Simulation summary

formula & case & method & remark & result \\
\hline
Ge in place of one Ru atom 4.2 Å below the Ru(0001) surface & - & r2SCAN+rVV10 on rescaled rev-vdW-DF2 geometries & the same calculation in rev-vdW-DF2 missed its lab check on pure metals & ΔE_sub (Ge from Ge(s), Ru to Ru(s)) 0.23 eV \\
Ti-substituted Hf₀.₅Zr₀.₅O₂ (monoclinic, P21/c) with a Ti cation fraction of 6.25% & cell and ions relaxed to zero stress, single Hf₁₅Zr₁₅Ti₂O₆₄ SQS cell & DFT (LDA) & - & mean static k value at fixed strain 19.5; smallest eigenvalue of the static εr tensor at zero strain change 15.6; intermediate principal value of the clamped static dielectric tensor 20.4; highest principal static relative permittivity at constant strain 22.6 \\
gas-phase dissociation Ga(SMe)3 → Ga(SMe)2 + SMe & - & r2SCAN-D4//ωB97X-D3(BJ) & not checked against measurements & D_0 3.23 eV \\
non-crystalline In-Zn oxide of metal composition In:Zn = 1:1 & O atom (bonded to 3 In and 1 Zn; 2.81 Å from the defect) at an O vacancy (charge 0; the missing O was bonded to 3 In and 1 Zn; nearest metals Zn at 1.8 Å, In at 2.0 Å, In at 2.5 Å, In at 2.7 Å and Zn at 2.8 Å) & DFT (r2SCAN) & such values missed their lab check; a learned potential made the glass & ¹⁷O quadrupolar coupling constant C_Q 3.17 MHz; quadrupolar asymmetry parameter ηQ 0.66 \\